Simulation summary

PW91+SOC gives a sheet of MoWSeTe3 (remark: doubtful: it includes the strain energy of another functional's geometry) a mixing energy relative to isostructural W2SeTe3 and Mo2SeTe3 sheets of 2.885 meV/atom.
HSE06 gives a sheet of Mo3WSe2Te6 (remark: doubtful: it includes the strain energy of another functional's geometry) a mixing energy relative to isostructural W2SeTe3 and Mo2SeTe3 sheets of 0.031 meV/atom.